As2 Ba2 Zn1 (space group Ibam, No. 72), (130) surface plane / r²SCAN+rVV10 / E_surf: 0.62 J/m^2
nickel antimonate (space group P42/mnm, No. 136), (100) surface plane / DFT-r2SCAN / E_surf: 1.48 J/m^2
S3 Sc4 Tl1 (space group P63/mmc, No. 194), (10-13) surface plane / DFT-r2SCAN / E_surf: 1.00 J/m^2
Ti5Ga3B (space group P63/mcm), (10-12) surface / DFT-r2SCAN / E_surf: 2.07 J/m^2
alpha-germanium selenide (space group Pnma, No. 62), (001) surface plane / r²SCAN+D4 / E_surf: 0.31 J/m^2
CuAu-ordered GaSb0.5As0.5, (112) surface plane / DFT-r2SCAN / E_surf: 0.58 J/m^2
Be2 Mg1 Te3 (space group Cmc21, No. 36), (100) surface plane / r²SCAN+rVV10 / E_surf: 0.44 J/m^2
KLaS2 (space group R-3m), (0001) surface / r²SCAN+rVV10 / E_surf: 0.60 J/m^2
Co2 Ni1 V1 (space group R-3m, No. 166), (0001) surface plane / DFT-r2SCAN / E_surf: 2.37 J/m^2
TmTaB4 (space group P6/mmm), (10-12) surface / DFT-r2SCAN / E_surf: 2.67 J/m^2
Bi3 Se2 Te2 (space group C2/m, No. 12), (40-1) surface plane / r²SCAN+rVV10 / E_surf: 0.31 J/m^2
Cl1 K2 N2 (space group C2/m, No. 12), (112) surface plane / r²SCAN+rVV10 / E_surf: 0.31 J/m^2
Ag1 Cd1 Ga1 Te3 (space group I-42d, No. 122), (110) surface plane / DFT-r2SCAN / E_surf: 0.27 J/m^2
inverse perovskite Nd3PbN, (100) surface plane / DFT-r2SCAN / E_surf: 0.86 J/m^2
As1 Hg1 Sb1 Sn3 (space group P21/m, No. 11), (101) surface plane / r²SCAN+rVV10 / E_surf: 0.54 J/m^2
Bi24 O41 V2 (space group P222, No. 16), (011) surface plane / DFT-r2SCAN / E_surf: 0.60 J/m^2
Ti2 Zr1 (space group P6/mmm, No. 191), (11-21) surface plane / DFT-r2SCAN / E_surf: 1.99 J/m^2
Bi1 Ge1 Na1 Te3 (space group P3m1, No. 156), (10-13) surface plane / r²SCAN+rVV10 / E_surf: 0.38 J/m^2
Zr3NbC (space group C2/m), (110) surface / DFT-r2SCAN / E_surf: 2.06 J/m^2
Si4 Ti5 (space group P41212, No. 92), (111) surface plane / DFT-r2SCAN / E_surf: 2.23 J/m^2
9R lithium metal (space group R-3m, No. 166), (10-11) surface plane / r²SCAN+rVV10 / E_surf: 0.57 J/m^2
Co2 Pb1 Zr2 (space group P4/mbm, No. 127), (110) surface plane / DFT-r2SCAN / E_surf: 1.58 J/m^2
Hf1 S1 Se2 (space group P21/m, No. 11), (10-3) surface plane / r²SCAN+rVV10 (remark: perhaps lowered by a distortion) / E_surf: 0.28 J/m^2
In4 S8 Sb1 (space group Cm, No. 8), (40-1) surface plane, another cut / DFT-PBEsol / E_surf: 0.18 J/m^2
Ni1 V8 (space group I4/mmm, No. 139), (301) surface plane, no spin / DFT-r2SCAN / E_surf: 2.77 J/m^2
O14 P2 Sr2 Te2 Zn3 (space group P21/c, No. 14), (001) surface plane / DFT-r2SCAN / E_surf: 0.81 J/m^2
RuO2 (space group I41/amd), (100) surface / DFT-r2SCAN / E_surf: 1.09 J/m^2
Co2 Cu1 Ge2 (space group P-6m2, No. 187), (10-10) surface plane / DFT-r2SCAN (remark: perhaps lowered by a distortion) / E_surf: 1.13 J/m^2
Ti2AlN (space group P63/mmc), (20-21) surface / DFT-r2SCAN / E_surf: 2.00 J/m^2
Ca3SbN (space group P63/mmc), (21-30) surface / r²SCAN+rVV10 (remark: may be polar) / E_surf: 1.17 J/m^2
Cd2 Hg1 S3 (space group Imm2, No. 44), (001) surface plane / DFT-r2SCAN / E_surf: 0.47 J/m^2
Ca2 Nd1 O6 Ta1 (space group P21, No. 4), (10-2) surface plane / DFT-r2SCAN / E_surf: 1.28 J/m^2